An O atom (bonded to 1 In, 1 Ga and 2 Zn; to 1 In, 1 Ga and 1 Zn without the defect; 2.94 Å from the defect) at interstitial H (charge -1; as H on metal; nearest metals Ga at 1.6 Å, Ga at 2.2 Å, In at 2.2 Å, Ga at 2.8 Å and Zn at 3.0 Å) in a-InGaZnO4 (cooling rate 270 K/ps) was studied in HSE06 on r2SCAN geometries (remark: such values missed their lab check; a learned potential made the glass; usually not the lowest form at this charge), where its oxygen-17 quadrupolar coupling C_Q equals 3.93 MHz.

Within HSE06 on r2SCAN geometries, an O atom (bonded to 3 Ga; 2.99 Å from the defect) at an O vacancy holding one H (charge +1; as H on metal; the missing O was bonded to 4 Ga; nearest metals Ga at 1.8 Å, Ga at 2.1 Å, Ga at 2.2 Å, Ga at 2.3 Å and Ga at 3.4 Å) in glassy Ga2O3 (remark: such values missed their lab check; a learned potential made the glass) is found to have an oxygen-17 quadrupolar coupling C_Q of 5.20 MHz.

An O atom (bonded to 2 Ga and 1 Zn at 1.83 to 2.03 Å) in amorphous mixed oxide of indium, gallium and zinc in the atomic proportions 2:1:1 (defect-free, quenched sample 7) was studied in HSE06 on r2SCAN geometries (remark: such values missed their lab check; a learned potential made the glass), where its oxygen-17 quadrupolar coupling C_Q equals -4.30 MHz.

An O atom (bonded to 2 Ga and 1 Zn; 3.69 Å from the defect) at an O vacancy (charge 0; the missing O was bonded to 1 In, 1 Ga and 1 Zn; nearest metals Zn at 1.7 Å, In at 2.0 Å, Ga at 2.6 Å, Zn at 3.2 Å and Ga at 3.6 Å) in amorphous mixed oxide of indium, gallium and zinc in the atomic proportions 1:3:2 was studied in r2SCAN (remark: such values missed their lab check; a learned potential made the glass), where its oxygen-17 quadrupolar coupling C_Q equals 5.49 MHz and its quadrupole asymmetry parameter η equals 0.40.

An O atom (bonded to 3 In and 1 Zn; 3.76 Å from the defect) at interstitial H (charge -1; as H on metal; nearest metals Zn at 1.6 Å, Zn at 1.7 Å, Ga at 3.1 Å, In at 3.3 Å and In at 3.3 Å) in amorphous mixed oxide of indium, gallium and zinc in the atomic proportions 3:1:2 was studied in LAK on r2SCAN geometries (remark: such values missed their lab check; a learned potential made the glass; usually not the lowest form at this charge), where its oxygen-17 quadrupolar coupling C_Q equals 1.35 MHz.

Within HSE06 on r2SCAN geometries, an O atom (bonded to 1 In, 1 Ga and 2 Zn; 3.79 Å from the defect) at interstitial H (charge -1; as a hydroxyl; nearest metals Ga at 2.4 Å, In at 2.4 Å, In at 2.7 Å, Ga at 2.9 Å and In at 2.9 Å) in amorphous mixed oxide of indium, gallium and zinc in the atomic proportions 5:1:3 (remark: such values missed their lab check; a learned potential made the glass; the structure isn't a minimum in HSE06; metals trap two of the electrons, and in HSE06 such forms are almost never as stable as charge +1; includes a lasting rearrangement of the glass) is found to have an oxygen-17 quadrupolar coupling C_Q of 2.58 MHz.

Within HSE06 on r2SCAN geometries, an O atom (bonded to 1 In and 3 Zn; 2.51 Å from the defect) at interstitial H (charge -1; as H on metal; nearest metals Zn at 1.7 Å, Zn at 1.9 Å, In at 2.5 Å, Zn at 2.6 Å and Zn at 2.7 Å) in a-In-Zn-O (cation ratio In:Zn = 1:5) (remark: such values missed their lab check; a learned potential made the glass; usually not the lowest form at this charge) is found to have an oxygen-17 quadrupolar coupling C_Q of -2.66 MHz.

An O atom (bonded to 3 In and 1 Zn; 3.31 Å from the defect) at an O vacancy (charge 0; the missing O was bonded to 3 In and 1 Zn; nearest metals In at 1.7 Å, Zn at 1.8 Å, In at 2.2 Å, In at 3.0 Å and In at 3.3 Å) in amorphous In-Zn oxide (In:Zn = 2:1) was studied in HSE06 on r2SCAN geometries (remark: such values missed their lab check; a learned potential made the glass; it may ionize in a larger cell), where its oxygen-17 quadrupolar coupling C_Q equals 4.41 MHz.

An O atom (bonded to 2 In and 2 Zn at 2.01 to 2.23 Å) in a-In-Zn-O (cation ratio In:Zn = 1:1) (defect-free, quenched sample 2) was studied in r2SCAN with semicore states (remark: such values missed their lab check; a learned potential made the glass), where its oxygen-17 quadrupolar coupling C_Q equals -3.24 MHz.

An O atom (bonded to 2 Ga and 2 Zn at 1.87 to 2.15 Å) in a-Ga-Zn-O (cation ratio Ga:Zn = 2:1) (defect-free, quenched sample 1) was studied in HSE06 on r2SCAN geometries (remark: such values missed their lab check; a learned potential made the glass), where its oxygen-17 quadrupolar coupling C_Q equals 2.14 MHz.

An O atom (bonded to 2 In and 1 Zn; to 2 In and 2 Zn without the defect; 3.78 Å from the defect) at interstitial H (charge +1; as a hydroxyl; nearest metals Zn at 2.3 Å, Zn at 2.4 Å, Ga at 2.5 Å, In at 2.9 Å and In at 2.9 Å) in amorphous mixed oxide of indium, gallium and zinc in the atomic proportions 2:1:3 was studied in r2SCAN (remark: such values missed their lab check; a learned potential made the glass), where its oxygen-17 quadrupolar coupling C_Q equals 3.51 MHz and its quadrupole asymmetry parameter η equals 0.21.

Within LAK on r2SCAN geometries, an O atom (bonded to 1 Ga and 3 Zn at 1.91 to 1.98 Å) in a-Ga-Zn-O (cation ratio Ga:Zn = 1:1) (defect-free, quenched sample 1) (remark: such values missed their lab check; a learned potential made the glass) is found to have an oxygen-17 quadrupolar coupling C_Q of 1.76 MHz.